Sc5InN6 (#12), (001) plane strained biaxially by -0.8% / DFT (PBE) / energy relative to the unstrained cell 2.002 meV/atom / mean in-plane stress, positive in tension -3.270 GPa
α-quartz SiO2 (P3221), -3% uniaxial strain along [1-100] / PET-OMAD-S (machine-learned potential) / energy relative to the unstrained cell 2.540 meV/atom / uniaxial stress, positive in tension -2.125 GPa
CrPdOSe (#8), applied [010]–[100] shear of +2.25% / PET-OMat-S (machine-learned potential) (remark: doubtful: it relaxed to a cell whose proportions differ from the given one's by over 8%) / energy relative to the unstrained cell 1.041 meV/atom / shear stress 0.767 GPa
thortveitite-type indium disilicate, (100) in-plane biaxial strain of +2.25%, no out-of-plane cell relaxation / PBE+D3(BJ) / energy relative to the unstrained cell 11.88 meV/atom / mean in-plane stress, positive in tension 6.555 GPa
AgNi (#123), [001] axis strained by +2.4%, remaining dimensions unchanged / CHGNet 0.3.0 (machine-learned potential) / energy relative to the unstrained cell 4.462 meV/atom / uniaxial stress, positive in tension 3.796 GPa
ordered Mg0.5Zn0.5In2O4 (#216), (001) plane strained biaxially by -1% / PET-OMat-S (machine-learned potential) / energy relative to the unstrained cell 1.386 meV/atom / mean in-plane stress, positive in tension -1.746 GPa
ordered Hf0.5Ti0.5Ge (#51), (001) plane strained biaxially by -1.5% / MACE-MPA-0 (machine-learned potential) (remark: doubtful) / energy relative to the unstrained cell 7.662 meV/atom / mean in-plane stress, positive in tension -4.852 GPa
tetragonal BaTiO3 (P4mm), +3% biaxial strain in the (100) plane / DFT (PBEsol) / energy relative to the unstrained cell 14.43 meV/atom / mean in-plane stress, positive in tension 5.644 GPa